At the r2SCAN + spin-orbit coupling level, holes in the valence band of monoclinic SnIrS (P21/c, No. 14) (remark: The undoped crystal's own electrons and holes change the coefficient by 10 μV/K or more up to 10¹⁹ per cm³ at 600 K and up to 10¹⁹ at 900 K, and the second set's often at heavier doping and lower temperature too. Those values hang on the gap, and on giving electrons and holes the same relaxation time. r2SCAN usually makes a gap too narrow. HSE06 gives these bands a gap of 0.70 eV) shows a S (900 K, doping 1e+18 cm⁻³) of 67 μV/K, a S (900 K, doping 1e+19 cm⁻³) of 137 μV/K, a S (900 K, doping 1e+20 cm⁻³) of 182 μV/K and a S (900 K, doping 1e+21 cm⁻³) of 79 μV/K. At the r²SCAN level, orthorhombic Rb2CrO4 (Pnma, No. 62) shows an avg. on-site spring constant k of Rb of 37 N/m, an avg. on-site spring constant k of Cr of 1020 N/m and an avg. on-site spring constant k of O of 255 N/m. According to r2SCAN+rVV10, rhombohedral Bi has a 1D u_rms(Bi) at 298 K of 0.125 Å. At the HSE06 + spin-orbit coupling level, holes in the valence band of orthorhombic NaLiSe (Pnma, No. 62) shows a maximum power factor divided by relaxation time at 300 K of 7.6 ×10¹⁰ W/(m K² s), a maximum power factor divided by relaxation time at 600 K of 20 ×10¹⁰ W/(m K² s) and a maximum power factor divided by relaxation time at 900 K of 33 ×10¹⁰ W/(m K² s).